{"compound": "tetragonal WReO6", "space_group": "P4/mmm", "system": "-3.6% biaxial strain in the (001) plane", "method": "DFT (PBE)", "density of states within about 0.2 eV of the Fermi level [states/eV per atom]": 0.162, "energy relative to the unstrained cell [meV/atom]": 82.82, "mean in-plane stress, positive in tension [GPa]": -29.22}
{"compound": "orthorhombic NbW", "space_group": "Cmmm", "method": "DFT (PBE)", "density of states within about 0.2 eV of the Fermi level [states/eV per atom]": 0.616, "mean Fermi velocity [10⁵ m/s]": 7.571}
{"compound": "Cu3PS4", "space_group": "Pm", "system": "-1.6% biaxial strain in the (001) plane", "method": "DFT (PBEsol)", "density of states within about 0.2 eV of the Fermi level [states/eV per atom]": 0.365, "energy relative to the unstrained cell [meV/atom]": 5.374}
{"compound": "tetragonal ordered Hf0.2Zr0.8N", "space_group": "I4/m", "system": "-1% uniaxial strain along [001]", "method": "DFT-LDA", "density of states within about 0.2 eV of the Fermi level [states/eV per atom]": 0.303, "energy relative to the unstrained cell [meV/atom]": 2.367, "uniaxial stress, positive in tension [GPa]": -6.594}
{"compound": "rhombohedral WTiCGe", "space_group": "R3m", "method": "r2SCAN meta-GGA", "density of states within about 0.2 eV of the Fermi level [states/eV per atom]": 0.565, "mean Fermi velocity [10⁵ m/s]": 4.374}
{"compound": "trigonal NbMoN2", "space_group": "P-3m1", "system": "+2% biaxial strain in the (0001) plane, other dimensions held", "method": "r2SCAN+rVV10", "density of states within about 0.2 eV of the Fermi level [states/eV per atom]": 0.414, "mean Fermi velocity [10⁵ m/s]": 5.692}
{"compound": "AuTlSe2", "space_group": "I-4m2", "system": "+1% biaxial strain in the (001) plane", "method": "r2SCAN meta-GGA", "density of states within about 0.2 eV of the Fermi level [states/eV per atom]": 0.754, "mean Fermi velocity [10⁵ m/s]": 3.904, "energy relative to the unstrained cell [meV/atom]": 0.501, "mean in-plane stress, positive in tension [GPa]": 0.195}
{"compound": "monoclinic AgGaSeTe", "space_group": "Cm", "method": "PBEsol+D3(BJ)", "density of states within about 0.2 eV of the Fermi level [states/eV per atom]": 0.425, "mean Fermi velocity [10⁵ m/s]": 6.477}
{"compound": "hexagonal MnTe", "space_group": "P63/mmc", "method": "DFT-LDA", "density of states within about 0.2 eV of the Fermi level [states/eV per atom]": 1.199, "mean Fermi velocity [10⁵ m/s]": 2.357, "spin polarisation near the Fermi level [%]": -26.47, "largest spin moment on one atom [μB]": 1.606, "expt.": "MnTe (NiAs type, P63/mmc): ordered moment 5 μB (for Mn)"}
{"compound": "rhombohedral PtZn", "space_group": "R-3m", "method": "DFT (PBEsol)", "density of states within about 0.2 eV of the Fermi level [states/eV per atom]": 0.512, "mean Fermi velocity [10⁵ m/s]": 6.874}
{"compound": "FePSe3", "space_group": "R-3", "system": "-3.6% biaxial strain in the (0001) plane, other dimensions held", "method": "vdW-DF-cx", "remark": "doubtful", "density of states within about 0.2 eV of the Fermi level [states/eV per atom]": 0.428}
{"compound": "RhCu", "space_group": "P-6m2", "method": "DFT-LDA", "density of states within about 0.2 eV of the Fermi level [states/eV per atom]": 1.448, "mean Fermi velocity [10⁵ m/s]": 2.724, "spin polarisation near the Fermi level [%]": -9.49, "largest spin moment on one atom [μB]": 0.224}